| crystal | symmetry | theory | hole conductivity effective mass (directional harmonic mean) [m_e] |
|---|---|---|---|
| In$_{4}$Ga$_{4}$SSe$_{7}$ | Pm, monoclinic | rev-vdW-DF2 | 0.132 |